DFT results

The reaction MoO2Cl2 → MoO2Cl* + Cl* (dissociative adsorption) on bare hexagonal La2O3(0001) (1.20 nm² cell) was studied in ωB97M-V//r²SCAN+rVV10 (remark: r2SCAN+rVV10 missed its lab check on barriers; a higher saddle may lie on the way; a lower path may exist; the saddle covers only a later part of the step; the saddle covers only part of the step), where its E_rev‡, largest minimum-to-saddle rise equals 1.13 eV.

Within r²SCAN+rVV10, a Si dangling bond (three C back bonds) near the interface of SiO2 with the polar faces of 4H-SiC (0.8 Å into the 4H-SiC from interface 1, the Si face, (0001), of 4H-SiC against SiO2, total charge 0, reaction: Si-H + H′2 → Si-H′ + HH′) (remark: one path at one site in one model; an end point may not be fully relaxed; the products have a lower arrangement; the same calculation in HSE06 missed its lab check) is found to have a reverse barrier of 2.62 eV.

A Si dangling bond (backed by two Si and one Ge, a centre of the Pb family) near the interface of SiO2 on biaxially strained Si0.5Ge0.5(001) (in-plane lattice constant of Si) (0.9 Å into the Si0.5Ge0.5 from interface 1, total charge 0, reaction: Si• + HF → Si-F + H) was studied in LC-ωPBE (remark: one path at one site in one model; the released atom ends up bonded, not free; an end point may not be fully relaxed; more than one step, with one saddle converged; the path dips below its end; not checked against measurements), where its reverse barrier equals 1.38 eV.

Within RPBE//r²SCAN+rVV10, the etch step *AlF2 + *O + HF(g) + HF(g) → *AlF2-F + *O-H + HF(g) (HF splitting its H-F bond over AlF2 and O, with a second HF as the proton's relay) on α-Al2O3(0001) covered by 5.1 terminal F and 5.1 bridging F atoms per nm² (1.37 nm² cell) (remark: not checked against measurements; a barrierless path may exist; a higher saddle may lie on the way; the molecule first splits at other atoms; the product isn't quite the equation's; the saddle covers only a later part of the step; the saddle covers only part of the step) is found to have a reverse barrier from an intermediate of 0.17 eV.

Within rev-vdW-DF2//r²SCAN+rVV10, the etch step (*Si)2(*SiH)SiH + Br(g) → (*Si)2(*SiH)Si• + HBr(g) (Br• taking H) on (2×1)-reconstructed Si(100) surface with each dimer atom capped by a single H (1.18 nm² cell) (remark: r2SCAN+rVV10 missed its lab check on barriers; a barrierless path may exist; a lower path may exist; semilocal DFT tends to lower or remove radicals' barriers; the product is barely a minimum; the saddle may be that of another motion) is found to have an energy barrier for the back reaction from the adsorbed product complex of 0.00 eV and an effective activation energy E_a,eff (largest rise from any state to any subsequent state, desorption included) of 0.36 eV.

The etch step *ZnF + *O + HF(g) + HF(g) → *ZnF-F + *O-H + HF(g), where F is shared with Zn and Zn (HF splitting its H-F bond over ZnF and O, with a second HF as the proton's relay) on fluorinated wurtzite ZnO(10-10) with 11.9 F per nm² (at a site with one Zn that starts bonded to O at 1.88, O at 1.93, O at 1.99 and F at 2.05 Å, 1.34 nm² cell) was studied in rev-vdW-DF2//r²SCAN+rVV10 (remark: not checked against measurements; a barrierless path may exist; a higher saddle may lie on the way; the saddle covers only a later part of the step; the saddle covers only part of the step; the saddle may be that of another motion; the surface is metastable, as it has a lower form), where its energy barrier for the back reaction from the adsorbed product complex equals -0.06 eV.

Within HISS, an O vacancy near the interface of amorphous La2O3 on amorphous SiO2 (1.2 Å into the amorphous SiO2 from interface 1, total charge 0, reaction: Si-Si + H2O → Si-OH + H-Si) (remark: one path at one site in one model; a route with other bond changes is lower; not checked against measurements) is found to have a reverse barrier of 3.48 eV.

a regular O atom near the interface of Al2O3 on cation-terminated In0.5Ga0.5As(001) (0.5 Å into the amorphous Al2O3 from interface 1, the upper cation-terminated (001) face of In0.5Ga0.5As against Al2O3, total charge +1, reaction: H in a bond of the channel → H on the interface's O) was studied in hybrid DFT (HSE06) (remark: one path at one site in one model; the bonds that change differ from those named; the products have a lower arrangement; not checked against measurements), where its reverse barrier equals 0.50 eV and its energy difference between final and initial states, E_f − E_i equals 0.38 eV.